First-principles data

AuLa3N (Cmcm, #63) / r2SCAN+rVV10 / average Bader charge of La 1.24 e / average Bader charge of Au -1.91 e / average Bader charge of N -1.80 e
K3HfS3 (C2/m) / HSE06 / calculated bandgap 0.78 eV